Simulation summary

## Ac2SiCl2 in P-3m1
r²SCAN+rVV10 results
distance to the convex hull: 0.0 meV/atom
cohesive energy (E_coh): 4.93 eV atom⁻¹
density ρ: 5.86 g/cm^3
formation energy with SOC: -1.902 eV atom⁻¹

## CsK2Br3 in P-3m1, #164
hybrid DFT (HSE06) results
calculated min. direct gap: 5.55 eV
calculated electronic band gap Eg with SOC included: 5.38 eV
calculated lowest direct bandgap including spin-orbit interaction: 5.38 eV

## RbGeVTe3 in P21/m, #11
r²SCAN+rVV10 results
E_VBM − E_VBM(opposite spin): 0.02 eV
spin splitting between the conduction band edges: 0.81 eV

## KPbMoF6 in P-31c, #163
r²SCAN+U results
m(Mo): 1.76 μ_B

## TiNbSb in I4/mmm, #139
DFT (r2SCAN) results
atomic volume: 20 A^3/atom

## Al2TeS4 in I4/m, #87
DFT (r2SCAN) results
effective hole mass parallel to the ab plane: 1.1 m_e
c-axis hole effective mass: 1.2 m_e

## SrRuIrAs2 in I-4m2
DFT (r2SCAN) results
g(EF): 0.36 per eV per atom

## AlNb3(PO4)6 in R3, #146
DFT (r2SCAN) results
electron density-of-states effective mass: 6.8 m_e
effective density of states in the conduction band at room temperature: 4.5e+20 cm^-3
energy separation between the two lowest conduction bands: 0.00 eV
hole effective mass mp*: 8.6 m_e
hole density-of-states effective mass: 6.5 m_e
effective density of states in the valence band at room temperature: 4.2e+20 cm^-3